Simulation summary

compound & case & functional & remark & Fermi level position above the In$_{0.5}$Ga$_{0.5}$As VBM where the stable charge state changes between +1 and -1 [eV] & Fermi level position above the In$_{0.5}$Ga$_{0.5}$As VBM where the stable charge state changes between 0 and -1 [eV] \\
\hline
As3≡Ga• dangling bond near the Al$_{2}$O$_{3}$/In$_{0.5}$Ga$_{0.5}$As(110) interface & 1.1 Å inside In$_{0.5}$Ga$_{0.5}$As from interface 1, the top In$_{0.5}$Ga$_{0.5}$As (110) surface capped by Al$_{2}$O$_{3}$ & r²SCAN & one site in one model; one charge is only metastable; a charge may be bound only by the small cell; the same calculation in HSE06 failed its lab check on Si and SiC & 0.68 & 0.64 \\